Computed values

Calculations on rhombohedral Hf4N3 (R3m, No. 160) with DFT-PBEsol yield a lattice constant a of 3.165 Å and a c-axis lattice parameter of 31.41 Å.